| Crystal | Case | Functional | Remark | Internuclear distance of the silicon-oxygen bond [Å] | Length of the shortest silicon–nitrogen bond [Å] | max. Si-N bond distance [Å] | Si–O bond length to the surface [Å] | Vertical offset Δz from the highest non-H atom of the pre-adsorption surface [Å] |
|---|---|---|---|---|---|---|---|---|
| OH-terminated α-cristobalite SiO<sub>2</sub>(101) bearing 4.9 single Si–OH groups per square nanometer | Si atom (in C4H13N2OSi; bonded to O and 2 N, and to O of the surface) of the adsorbed product of the step O-SiH(NMe2)2* + H2O2 → O-Si(NMe2)2(OH)* + H2O (earlier: SiH(NMe2)3 binds at O-H and loses NMe2 as HNMe2), at a coverage of 0.61/nm² | r2SCAN+rVV10 | the product may have lower forms | 1.65 | 1.69 | 1.72 | 1.61 | 1.5 |